Crystal	Space group	Theory	Result
Ca2InGaS5	Cmc21	DFT (r2SCAN)	powder SHG coefficient 5.27 pm/V; largest second-harmonic generation d coefficient for all-parallel polarisations 9.43 pm/V; Miller's delta 0.048 pm/V
gamma-indium monoselenide	-	DFT (r2SCAN)	powder SHG coefficient 27.2 pm/V; largest second-harmonic generation d coefficient for all-parallel polarisations 38.6 pm/V; Miller's delta 0.113 pm/V
ZnAl2Te3Se	P1	DFT (r2SCAN)	powder SHG coefficient 28.3 pm/V; largest second-harmonic generation d coefficient for all-parallel polarisations 44.0 pm/V; Miller's delta 0.131 pm/V
orthorhombic cobalt phosphosulfide	Pca21, no. 29	DFT (r2SCAN)	powder SHG coefficient 22.6 pm/V; largest second-harmonic generation d coefficient for all-parallel polarisations 45.1 pm/V; Miller's delta 0.006 pm/V
monoclinic NaCaBe2(BO3)2F	Cc, no. 9	DFT (r2SCAN)	powder SHG coefficient 0.35 pm/V; largest second-harmonic generation d coefficient for all-parallel polarisations 0.67 pm/V; Miller's delta 0.092 pm/V
orthorhombic Ga3Al2P3S3	Pmm2, no. 25	DFT (r2SCAN)	powder SHG coefficient 16.4 pm/V; largest second-harmonic generation d coefficient for all-parallel polarisations 24.4 pm/V; Miller's delta 0.096 pm/V
orthorhombic RuAsP	Pmn21, no. 31	DFT (r2SCAN)	powder SHG coefficient 78.4 pm/V; largest second-harmonic generation d coefficient for all-parallel polarisations 154 pm/V; Miller's delta 0.014 pm/V
MgZrIrIn	F-43m	DFT (r2SCAN)	powder SHG coefficient 25.1 pm/V; largest second-harmonic generation d coefficient for all-parallel polarisations 34.3 pm/V; real part of the refractive index 4.311; Miller's delta 0.005 pm/V
Ca5NbN5	Cm	DFT (r2SCAN)	powder SHG coefficient 21.6 pm/V; largest second-harmonic generation d coefficient for all-parallel polarisations 44.5 pm/V; Miller's delta 0.193 pm/V
tetragonal ZnGaAlSe4	I-4, no. 82	DFT (r2SCAN)	powder SHG coefficient 18.4 pm/V; largest second-harmonic generation d coefficient for all-parallel polarisations 25.1 pm/V; Miller's delta 0.131 pm/V
orthorhombic InNbB2O6	Pmn21, no. 31	DFT (r2SCAN)	powder SHG coefficient 3.53 pm/V; largest second-harmonic generation d coefficient for all-parallel polarisations 6.27 pm/V; Miller's delta 0.137 pm/V
triclinic BaAl2SiS6	P1, no. 1	DFT (r2SCAN)	powder SHG coefficient 6.29 pm/V; largest second-harmonic generation d coefficient for all-parallel polarisations 9.51 pm/V; Miller's delta 0.129 pm/V